InSiS$_{3}$(2-1-15) surface (No. 162), top layer 3 S (out of In$_{2}$S$_{6}$), then Si, In$_{2}$S$_{3}$ (out of In$_{2}$S$_{6}$) and Si by r2SCAN+rVV10 → surface energy 0.34 J m⁻²
Rh-Sn compound RhSn$_{2}$ (No. 140), (100) slab, top layer Sn, then Rh by r²SCAN → surface energy 0.90 J m⁻²
Fe$_{2}$O$_{2}$(TeO$_{3}$) (No. 14), (001) slab, top layer O, then O and Fe by r2SCAN+U → surface energy 1.01 J m⁻²
X2-Y$_{2}$SiO$_{5}$(10-1) surface (No. 15), top layer O, then O and Y by r²SCAN → surface energy 1.11 J m⁻²
BiSbO3 (Pnnm), (100) surface, ending in Bi over Sb by r2SCAN+rVV10 → surface energy 0.34 J m⁻²
A15 Mo3Al (Pm-3n), (111) surface, ending in half a plane of Al over 3 Mo by r²SCAN → surface energy 3.31 J m⁻²
strontium platinum zinc germanide (Sr$_{2}$Pt$_{3}$ZnGe$_{4}$) (No. 115), (112) slab, top layer PtGe, then Sr$_{2}$PtZnGe$_{2}$ by r²SCAN → surface energy 0.91 J m⁻²
strontium nickel oxide (Sr$_{3}$Ni$_{2}$O$_{6}$) (No. 167), (11-20) slab, top layer 2 Sr, then 2 O by r2SCAN+U → surface energy 1.19 J m⁻²
copper phosphide (CuP$_{10}$) (No. 2), (100) slab, top layer 4 P, then 3 P by r2SCAN+rVV10 → surface energy 0.36 J m⁻²
sudburyite (PdSb) (P63/mmc), (10-10) surface, ending in Sb over 2 Pd by r²SCAN → surface energy 0.74 J m⁻²
copper manganese titanium sulfide (Cu$_{2}$MnTi$_{3}$S$_{8}$) (No. 166), (10-11) slab, top layer a half-occupied layer of Ti, then Cu by r²SCAN → surface energy 0.82 J m⁻²
Na$_{2}$Pd(NO$_{3}$)$_{4}$(001) surface (No. 14), top layer a half-occupied layer of O, then O, N, O, a half-occupied layer of O and Na by r²SCAN → surface energy 0.21 J m⁻²
Pr-Pd-Pb compound PrPdPb (No. 189), (10-10) slab, top layer Pr, then Pd by r²SCAN → surface energy 1.09 J m⁻²
Hf5S8 (R-3m), (0001) surface, ending in half a plane of Hf over 4 S by r²SCAN → surface energy 0.53 J m⁻²
strontium scandium gallium telluride (Sr$_{2}$ScGaTe$_{5}$) (No. 36), (010) slab, top layer ScTe, then Te by r2SCAN+rVV10 → surface energy 0.50 J m⁻²
alpha-Sr$_{2}$V$_{2}$O$_{7}$(010) surface, top layer O, then 2 O by r²SCAN → surface energy 0.45 J m⁻²